crystal, symmetry, system, theory, remark, result
"amorphous SiO2 after drying, with 1.4 free OH/nm² and exposed, strained Si centers", -, "C atom (bonded to H, 2 C and Hf; one of 10 alike) of intact adsorbed HfCp2Cl2, coverage 0.69 per nm²", r2SCAN on r2SCAN+rVV10 geometries, "one small patch, and a learned potential made the glass; the surface is metastable, as it has a lower form", "ground-state QTAIM charge of C -0.08 e; Bader charge on C in the core-hole state, including the charge of the hole -1.27 e; Bader electron gain ΔN of the adsorbate in response to core ionization (overestimates the transferred charge) 0.13; CLS_max − CLS_min for C 1s over like atoms (initial state) 0.54 eV"
HfZrO4, Pc, "Al on Hf's site next to C on O's site, polar orthorhombic phase, Hf and Zr in alternate (001) planes, charge 0, spin 1/2, on the O site with 2 Hf and 1 Zr at a mean 2.11 Å, about C1 symmetry, nucleus: Al with 3 O at 1.77 to 1.85 Å and 1 C at 1.93 Å, part of the defect, 1.93 Å from the atom with the most spin", hybrid DFT (HSE06), the isotropic part lacks core polarization, smallest-magnitude principal value of the ²⁷Al hyperfine tensor -44.9 MHz; intermediate-magnitude principal value of the ²⁷Al hyperfine tensor -49.5 MHz; ²⁷Al principal hyperfine constant A_ii (largest in magnitude) -51.4 MHz
α-quartz GeO2, "P3_121, No. 152", "Y on the Ge site adjacent to P on the Ge site, charge +1, spin 1/2, about C1 symmetry, nucleus: Y with 6 O at 2.04 to 3.00 Å, part of the defect, 2.48 Å from the atom with the most spin", PBEsol on HSE06 geometries, "a lower, rearranged state exists; the isotropic part lacks core polarization", isotropic HFCC of ⁸⁹Y 5.95 MHz; axial component b of the ⁸⁹Y hyperfine tensor (where A∥ = a + 2b) 0.06 MHz
α-Al2O3, -, "N on the O site adjacent to C on the O site, charge 0, C1 symmetry, local vibrational mode: the only one", DFT (r2SCAN), "its lab check passed, but had no case like this", vibrational frequency in the harmonic approximation 955 cm⁻¹; harmonic frequency with ¹³C substituted for ¹²C at the defect C atom 933 cm⁻¹; harmonic LVM frequency (defect nitrogen as ¹⁵N instead of ¹⁴N) 951 cm⁻¹
reaction Ti(CH2)(CH3)Cp2* → Ti(CH3)Cp2* + CH2* on Si/Ti-terminated Ti5Si3(0001), -, -, rev-vdW-DF2, "this method puts whole depositions too far uphill; a bond is so stretched that an adsorbate may be little more than its pieces; the program warned about an electronic state; an adsorbate's ring lies on the surface, and has nearly left its metal", reaction energy at infinite separation of the adsorbed species -1.80 eV
a-InGaZnO (In:Ga:Zn = 2:3:1), -, "Ga atom (neighbours O at 1.83, 1.84 and 1.95 Å; H at 1.52 Å; nearest metal In at 3.11 Å; 1.52 Å from the defect) at an O vacancy holding two H (charge 0; as two H on metals; the missing O was bonded to 2 In and 2 Ga; nearest metals Ga at 2.2 Å, In at 2.3 Å, In at 2.4 Å, Ga at 2.5 Å and In at 3.4 Å)", r2SCAN ΔSCF, not checked against measurements; a learned potential made the glass, gallium 2p core-level binding energy minus its mean value in the film without defects -0.07 eV
reaction Ni(iPr-amd)2* → Ni(CH3CH(CH2)NC(CH3)NCH(CH3)CH3)(iPr-amd)* + H* on Al/Ni-terminated NiAl(110) precovered with 12.2 Al per nm², -, "1.64 nm² cell, iPr-amd: N,N'-diisopropylacetamidinate", RPBE//rev-vdW-DF2, the surface itself rearranges, "forward barrier E_a,fwd, referenced to the adsorbed reactant 1.40 eV"
gas-phase oxidative addition Mo(CH2CHCH2)Cp(CO) + CH4 → MoH(CH2CHCH2)(CH3)Cp(CO), -, -, PW6B95-D3(BJ)//ωB97X-D3(BJ), the same calculation in ωB97M-V missed its lab check on transition metals' reaction enthalpies; the path may end in a higher isomer of the product, enthalpy of reaction at 298 K 3.5 kJ/mol
reaction Ir(EtCp)(cod)* + O* → Ir(cyclo[C(CH2CH2)CHCHCHCH])(cod)* + OH* on Ir(100), -, "cod: 1,5-cyclooctadiene", optB88-vdW//rev-vdW-DF2, "this method puts whole depositions too far uphill; an adsorbate's ring lies on the surface, and has nearly left its metal", reaction energy at infinite separation of the adsorbed species -3.20 eV
wurtzite AlN, -, "Co on the Al site, charge -2, spin 1, about C1 symmetry, nucleus: Co with 4 N at 2.06 to 2.14 Å, part of the defect and with the most spin", PBEsol on HSE06 geometries, "transition-metal guests' couplings missed their lab check; the orbital term is left out, and may be large", ⁵⁹Co Fermi contact coupling constant -108 MHz; ⁵⁹Co dipolar hyperfine term A_dip (A_∥ = A_iso + 2A_dip) -13.3 MHz
O diffusion along the Σ9 (221)[1-10] symmetric tilt grain boundary in bcc Mo, -, -, RPBE, the same calculation in r2SCAN missed its lab check, "activation enthalpy of diffusion in the [1-10] direction, including any defect formation enthalpy 1.32 eV; activation enthalpy of diffusion in the [11-4] direction, including any defect formation enthalpy 1.75 eV"
hydrogen transfer from NH2* to the Sc/Si-terminated ScSi(010) surface (c < a < b axis convention) to give NH* and H*, -, -, optB88-vdW//rev-vdW-DF2, not checked against measurements, reaction energy at infinite separation of the adsorbed species 0.53 eV
S substituting for Si at the coincidence interface of C54 TiSi2(001) with N-terminated wurtzite AlN(000-1), -, "one solute atom per 0.79 nm², matched at 4:9 surface cells, rotated by 0.1°, AlN strained by 2.5% and 1.9%, with a the shortest axis and c the longest", DFT (PBEsol), "the same calculation in r2SCAN missed its lab check; an idealized interface, with no sites tried inside the AlN; may depend strongly on the coverage; the conductor would break within itself first; the fracture surfaces are metastable", "Rice-Wang embrittlement energy per solute atom, signed negative for embrittlers and positive for cohesion enhancers, solute ending up on the TiSi2 fracture surface -1.61 eV"
"gas-to-solid reaction forming one TiSi2(s) from TiI4(g) and 4 SiH2Cl2(g), with 2 SiI2(g) and 8 HCl(g) as by-products", -, -, optB88-vdW//rev-vdW-DF2, "this method missed its lab check, putting depositions too far uphill", "ΔE_elec of reaction 9.39 eV; Δ_rG at 200 °C, p_i = 1 bar for every gas 6.05 eV; Δ_rG at 300 °C, p_i = 1 bar for every gas 5.40 eV; Δ_rG at 400 °C, p_i = 1 bar for every gas 4.75 eV"
Hf_Si substitutional defect near the interface of Hf0.5Zr0.5O2(100) in its orthorhombic phase on amorphous SiO2, -, "2.1 Å into the amorphous SiO2 from interface 2, at a site bonded to 4 O", hybrid DFT (HSE06), one site in one model; includes a wider rearrangement of the stack; involves a charge at which the stack's own anions bond to each other; not converged with the cell's size; its depth differs with its charge; this method missed its lab check, effective U for charge state +3 -0.42 eV; effective U for charge state +2 0.59 eV; effective U for charge state +1 -0.17 eV
O vacancy with added N near the amorphous HfO2/amorphous SiO2 interface, -, 2.0 Å into the amorphous HfO2 from interface 1, DFT (r2SCAN), one site in one model; the glass itself may hold the carrier; the passivant doesn't stay bonded at the defect; the defect moves or rebonds away from this site; a nearby site is lower; a lower state of another sort isn't counted; includes a wider rearrangement of the stack; an unsure charge correction; the same calculation in HSE06 missed its lab check, Fermi level above the amorphous HfO2 VBM at which charge states +5 and +4 have equal formation energy 0.25 eV
the gas-phase ligand exchange InF3 + Al(N(CH3)2)3 → In(N(CH3)2)F2 + Al(N(CH3)2)2F, -, -, collision theory for hard spheres 5 Å across, "not checked against measurements; no saddle was found, and the real rate may be far lower; the pair may be trapped as a complex", base-10 logarithm of an upper limit to the limiting high-pressure rate constant k_∞ in cm³ molecule⁻¹ s⁻¹ at 100 °C -9.6; base-10 logarithm of an upper limit to the limiting high-pressure rate constant k_∞ in cm³ molecule⁻¹ s⁻¹ at 200 °C -9.6; base-10 logarithm of an upper limit to the limiting high-pressure rate constant k_∞ in cm³ molecule⁻¹ s⁻¹ at 300 °C -9.5; base-10 logarithm of an upper limit to the limiting high-pressure rate constant k_∞ in cm³ molecule⁻¹ s⁻¹ at 400 °C -9.5
zinc-blende GaSb, F-43m, "vacancy of Ga, net spin 1 μB at charge -2 and 0 μB at charge -3", DD-r2SCAN, depends on the cell's size; such values missed their lab check, "relaxation energy in charge state -2, from the equilibrium geometry of charge state -3 0.05 eV; Huang–Rhys factor for lattice relaxation after the charge-state change -3 → -2, evaluated in charge state -2 5.4; ħω_eff, charge state q = -2, along the -2/-3 configuration coordinate 9 meV; relaxation energy in charge state -3, from the equilibrium geometry of charge state -2 0.07 eV; Huang–Rhys factor for lattice relaxation after the charge-state change -2 → -3, evaluated in charge state -3 6.6; ħω_eff, charge state q = -3, along the -2/-3 configuration coordinate 10 meV"
amorphous-phase ZrF4, -, "reaction Zr(NMe2)2* + 2 F* → Zr vacancy + ZrF2(NMe2)2(g) at a top Zr atom (originally bonded to 6 F), 1.39 nm² cell", ωB97M-V//r2SCAN+rVV10, not checked against measurements; a state may be metastable; one site of one small amorphous model, energy to desorb the etch product 3.41 eV
the reaction CH2NH2* → CHNH2* + H* on Si-terminated Mo5Si3(110), -, -, optB88-vdW//rev-vdW-DF2, the same calculation in rev-vdW-DF2 missed its lab check, "forward barrier E_a,fwd, referenced to the adsorbed reactant 0.96 eV"
gas-phase abstraction Cu(P(CH3)3)Cp + Cl → Cu(P(CH2)(CH3)2)Cp + HCl, -, -, ωB97X-D3(BJ), -, "entropy of activation at 298 K with respect to the free reactants (doublet channel, 1 bar standard state) -116.1 J/(mol K); zero-point energy correction to the activation enthalpy from separated reactants (doublet pathway) -17.5 kJ/mol"
Y-doped polar orthorhombic Hf0.5Zr0.5O2 (Pca2₁) with Y on 12.5% of cation sites and charge-compensating vacancies on 3.12% of O sites, -, "clamped to the polar phase's (111) plane at 0% biaxial strain, in its own lowest orientation, one quasi-random Hf14Zr14Y4O62 cell", DFT (PBEsol), not checked against measurements, shortest lattice parameter of the pseudocubic cell 5.080 Å; second-longest pseudocubic lattice parameter 5.126 Å; longest edge of the pseudocubic cell 5.238 Å
the reaction 2 MoF6(g) + 4 (CH3)2NNH2(g) → Mo2N(s) + 4 CH3NCH2(g) + 3/2 N2(g) + 12 HF(g), -, -, RPBE//rev-vdW-DF2, "this method missed its lab check, putting depositions too far uphill", "ΔE_elec of reaction 2.68 eV; Δ_rG at 200 °C, p_i = 1 bar for every gas -6.30 eV; Δ_rG at 300 °C, p_i = 1 bar for every gas -7.99 eV; Δ_rG at 400 °C, p_i = 1 bar for every gas -9.68 eV"
Al7 B1 N8, "Cm, No. 8", "Ca on the B site, an ordered alloy", DD-RSH-CAM, this method missed its lab check, ε(0/+) − E_v 0.75 eV; E_c − ε(0/+) 5.15 eV; ε(−/0) − E_v 1.12 eV; E_c − ε(−/0) 4.78 eV